Simulation summary

Compound; Symmetry; System; Functional; Remark; Result
ZnZrIrNi; F-43m; on the lattice of MgZrIrNi; HSE; doubtful; magnetic moment per atom 0.25 μB per atom
CaMnF6; R-3; ε_biax = +1.5% in the (0001) plane, all other strains zero; r²SCAN; "doubtful: it relaxed to a cell whose proportions differ from the given one's by over 8%; without LO-TO splitting"; ω_max(Γ) 632 cm^-1
Ti3C; R-3c; in the unit cell of Ti3O; r²SCAN; -; "mean distance to the closest neighbouring atom 2.079 angstrom; average C-site bond length (6 nearest neighbors) 2.079 angstrom"
ThCr2Si2-type ScCo2Si2; -; -; r²SCAN; -; mean atomic volume 13.4 Å^3/atom